First-principles data

With rev-vdW-DF2, we obtain for the reaction Ni(CH2CHCH2)Cp(g) + 3 Al(CH3)3(g) → NiAl(s) + Al(CH3)2Cp(g) + Al(CH2CHCH2)(CH3)2(g) + 5 CH3(g) (remark: this method missed its lab check, putting depositions too far uphill) an electronic energy of reaction of 6.80 eV, a reaction Gibbs energy at 200 °C with all gaseous species at partial pressures of 1 bar of 4.53 eV, a reaction Gibbs energy at 300 °C with all gaseous species at partial pressures of 1 bar of 4.13 eV and a reaction Gibbs energy at 400 °C with all gaseous species at partial pressures of 1 bar of 3.74 eV.
With RPBE//rev-vdW-DF2, we obtain for the reaction 3 AlH3(N(CH3)3)(g) + WF6(g) → W(s) + 3 AlHF2(g) + 3 N(CH3)3(g) + 3 H2(g) (remark: this method missed its lab check, putting depositions too far uphill) an electronic energy of reaction of -4.38 eV, a reaction Gibbs energy at 200 °C with all gaseous species at partial pressures of 1 bar of -8.06 eV, a reaction Gibbs energy at 300 °C with all gaseous species at partial pressures of 1 bar of -8.76 eV and a reaction Gibbs energy at 400 °C with all gaseous species at partial pressures of 1 bar of -9.46 eV.
With optB88-vdW//rev-vdW-DF2, we obtain for the reaction TiCpCl3(g) + 11/6 (CH3)2NNH2(g) → TiN(s) + CpH(g) + 11/6 CH3NCH2(g) + 1/6 N2(g) + 3 HCl(g) + 1/2 NH3(g) (remark: this method missed its lab check, putting depositions too far uphill) an electronic energy of reaction of 1.64 eV, a reaction Gibbs energy at 200 °C with all gaseous species at partial pressures of 1 bar of -1.43 eV, a reaction Gibbs energy at 300 °C with all gaseous species at partial pressures of 1 bar of -1.95 eV and a reaction Gibbs energy at 400 °C with all gaseous species at partial pressures of 1 bar of -2.47 eV.
Calculations on the deposition of HfSi2(s) from HfF4(g) and 4 SiH2Cl2(g), releasing 2 SiF2(g) and 8 HCl(g) with RPBE//rev-vdW-DF2 (remark: this method missed its lab check, putting depositions too far uphill) yield an electronic energy of reaction of 8.79 eV, a reaction Gibbs energy at 200 °C with all gaseous species at partial pressures of 1 bar of 5.54 eV, a reaction Gibbs energy at 300 °C with all gaseous species at partial pressures of 1 bar of 4.91 eV and a reaction Gibbs energy at 400 °C with all gaseous species at partial pressures of 1 bar of 4.28 eV.
With optB88-vdW//rev-vdW-DF2, we obtain for the reaction CoH(PF3)4(g) + 7/6 (CH3)2NNH2(g) → Co(s) + 4 PF3(g) + HCN(g) + 4/3 CH4(g) + 4/3 NH3(g) (remark: this method missed its lab check, putting depositions too far uphill) an electronic energy of reaction of 1.20 eV, a reaction Gibbs energy at 200 °C with all gaseous species at partial pressures of 1 bar of -3.33 eV, a reaction Gibbs energy at 300 °C with all gaseous species at partial pressures of 1 bar of -4.19 eV and a reaction Gibbs energy at 400 °C with all gaseous species at partial pressures of 1 bar of -5.03 eV.
With RPBE//rev-vdW-DF2, we obtain for Ti(N(CH3)2)4(g) + 2SiH4(g) = TiSi2(s) + 4HCN(g) + 6H2(g) + 4CH4(g) (remark: this method missed its lab check, putting depositions too far uphill) an electronic energy of reaction of 3.51 eV, a reaction Gibbs energy at 200 °C with all gaseous species at partial pressures of 1 bar of -4.54 eV, a reaction Gibbs energy at 300 °C with all gaseous species at partial pressures of 1 bar of -5.98 eV and a reaction Gibbs energy at 400 °C with all gaseous species at partial pressures of 1 bar of -7.43 eV.
Calculations on the reaction Ni(iPr-dad)2(g) + 25/2 O2(g) → Ni(s) + 12 CO2(g) + 4 HCN(g) + 13 H2(g) + H2O(g) (iPr-dad: 1,4-diisopropyl-1,4-diazabutadiene) with optB88-vdW//rev-vdW-DF2 (remark: this method missed its lab check, putting depositions too far uphill) yield an electronic energy of reaction of -40.18 eV, a reaction Gibbs energy at 200 °C with all gaseous species at partial pressures of 1 bar of -53.12 eV, a reaction Gibbs energy at 300 °C with all gaseous species at partial pressures of 1 bar of -55.28 eV and a reaction Gibbs energy at 400 °C with all gaseous species at partial pressures of 1 bar of -57.48 eV.
Calculations on the reaction Pt(acac)2(g) + 23 O3(g) → Pt(s) + 10 CO2(g) + 23 O2(g) + 7 H2O(g) (acac: acetylacetonate) with rev-vdW-DF2 (remark: this method missed its lab check, putting depositions too far uphill) yield an electronic energy of reaction of -78.39 eV, a reaction Gibbs energy at 200 °C with all gaseous species at partial pressures of 1 bar of -89.14 eV, a reaction Gibbs energy at 300 °C with all gaseous species at partial pressures of 1 bar of -91.44 eV and a reaction Gibbs energy at 400 °C with all gaseous species at partial pressures of 1 bar of -93.68 eV.
Calculations on the reaction Cu(hfac)(vtms)(g) + 2 Al(CH3)3(g) → CuAl(s) + Al(hfac)(CH3)2(g) + vtms(g) + 1/2 CH3CCH(g) + 5/2 CH4(g) (hfac: hexafluoroacetylacetonate, vtms: vinyltrimethylsilane, SiC5H12) with r2SCAN+rVV10//rev-vdW-DF2 (remark: this method missed its lab check, putting depositions too far uphill) yield an electronic energy of reaction of -2.77 eV, a reaction Gibbs energy at 200 °C with all gaseous species at partial pressures of 1 bar of -3.67 eV, a reaction Gibbs energy at 300 °C with all gaseous species at partial pressures of 1 bar of -3.86 eV and a reaction Gibbs energy at 400 °C with all gaseous species at partial pressures of 1 bar of -4.04 eV.
Calculations on the reaction 11/3 Al(CH3CH(CH2)CH3)3(g) + 1/2 [NiCl2]2(g) → NiAl3(s) + 2/3 AlCl3(g) + 11 CH3C(CH2)CH3(g) + 11/2 H2(g) with rev-vdW-DF2 (remark: this method missed its lab check, putting depositions too far uphill) yield an electronic energy of reaction of 3.05 eV, a reaction Gibbs energy at 200 °C with all gaseous species at partial pressures of 1 bar of -7.43 eV, a reaction Gibbs energy at 300 °C with all gaseous species at partial pressures of 1 bar of -9.28 eV and a reaction Gibbs energy at 400 °C with all gaseous species at partial pressures of 1 bar of -11.14 eV.
Calculations on the reaction 2 Ni(EtCp)2(g) + 3 AlI3(g) + 5/2 H2(g) → Ni2Al3(s) + 4 cyclo[C(CHCH3)CHCHCHCH](g) + 9 HI(g) with optB88-vdW//rev-vdW-DF2 (remark: this method missed its lab check, putting depositions too far uphill) yield an electronic energy of reaction of 8.38 eV, a reaction Gibbs energy at 200 °C with all gaseous species at partial pressures of 1 bar of 3.86 eV, a reaction Gibbs energy at 300 °C with all gaseous species at partial pressures of 1 bar of 3.09 eV and a reaction Gibbs energy at 400 °C with all gaseous species at partial pressures of 1 bar of 2.31 eV.
Calculations on the reaction Ir(CH2CHCH2)3(g) → Ir(s) + CH2CCH2(g) + 3 C2H2(g) + 5/2 H2(g) with r2SCAN+rVV10//rev-vdW-DF2 (remark: this method missed its lab check, putting depositions too far uphill) yield an electronic energy of reaction of 8.10 eV, a reaction Gibbs energy at 200 °C with all gaseous species at partial pressures of 1 bar of 3.30 eV, a reaction Gibbs energy at 300 °C with all gaseous species at partial pressures of 1 bar of 2.47 eV and a reaction Gibbs energy at 400 °C with all gaseous species at partial pressures of 1 bar of 1.63 eV.